{"compound": "the reaction Al(dmap)I2* → AlI2* + dmap* on Al-terminated NiAl(100)", "system": "dmap: 1-dimethylamino-2-propoxide", "method": "optB88-vdW//rev-vdW-DF2", "remark": "the same calculation in rev-vdW-DF2 missed its lab check; close to its periodic image, so may depend on the cell's size", "E_a from the adsorbed reactant [eV]": 0.70, "transition-state energy relative to the gas-phase reactant [eV]": -2.37}
{"compound": "dissociation of adsorbed H₂O₂ into 2 OH* on Rh(111) precovered with 1.9 EtCp nm⁻²", "system": "1.57 nm² cell", "method": "optB88-vdW//rev-vdW-DF2", "remark": "the same calculation in rev-vdW-DF2 missed its lab check on clean surfaces' barriers; the top lies below the separated reactants or products", "E_a from the adsorbed reactant [eV]": -0.04, "activation barrier for the back reaction starting from separately adsorbed products [eV]": 2.83}
{"compound": "elementary step SiF₂* + * → SiF* + F* on Pt(111)", "method": "RPBE//rev-vdW-DF2", "E_a from the adsorbed reactant [eV]": 1.73, "transition-state energy relative to the gas-phase reactant [eV]": -1.03}
{"compound": "the reaction SiCl4* → SiCl3* + Cl* on Si-terminated CoSi2(111) precovered with 9.0 Cl per nm²", "system": "1.12 nm² cell", "method": "optB88-vdW//rev-vdW-DF2", "remark": "the same calculation in rev-vdW-DF2 missed its lab check on clean surfaces' barriers; the surface itself rearranges; the barrier may be too high, as the path starts above the reactants' lowest state; the saddle has no imaginary mode on a rigid slab; the layer rearranges into a higher form than its reference, and a lower one may exist; may include a further rebuilding of the surface; the saddle is mainly another motion than the bond's breaking", "E_a from the adsorbed reactant [eV]": 2.93}
{"compound": "reaction Cu(cod)* → Cu(cyclo[CH2CH2CHCHCH2CHCHCH])* + H* on Al/Cu-terminated θ-CuAl2(101)", "system": "cod: 1,5-cyclooctadiene", "method": "rev-vdW-DF2", "remark": "this method missed its lab check", "E_a from the adsorbed reactant [eV]": 0.90}
{"compound": "the reaction Al(CH3)I2* → AlI2* + CH3* on Al/Cu-terminated η2-CuAl(001) (axes b < c < a)", "method": "RPBE//rev-vdW-DF2", "E_a from the adsorbed reactant [eV]": 0.57, "transition-state energy relative to the gas-phase reactant [eV]": -0.72}
{"compound": "AlH₂I* → AlH₂* + I* on the Al-terminated D0₂₃ ZrAl₃(110) surface", "method": "RPBE//rev-vdW-DF2", "E_a from the adsorbed reactant [eV]": 0.18, "transition-state energy relative to the gas-phase reactant [eV]": -1.59}
{"compound": "the reaction TaCl5* → TaCl4* + Cl* on Al-terminated Al3Ta(110) precovered with 17.2 H per nm²", "system": "1.4 nm² cell", "method": "RPBE//rev-vdW-DF2", "remark": "the surface itself rearranges; it may split as it lands; the search may have missed a lower arrangement of the layer; may include a further rebuilding of the surface", "E_a from the adsorbed reactant [eV]": 0.20}